Computed values

We ran PET-OMAD-S (machine-learned potential) on HfTi2TaNb2N6 in #25 and found that its highest zone-centre vibration of the computed cell is 631.9 cm⁻¹ and its energy of mixing from HfTi2Nb3N6 and HfTi2Ta3N6 in the Pmm2 structure is 2.811 meV/atom.

When In3Ga5Te2Se2S4 in #156 is calculated with r2SCAN+D3(BJ)-ATM (remark: doubtful: the cell and its end members may not have kept one structure), the energy of mixing from In4TeSeS2 and Ga4TeSeS2 in the P3m1 structure is 33.47 meV/atom.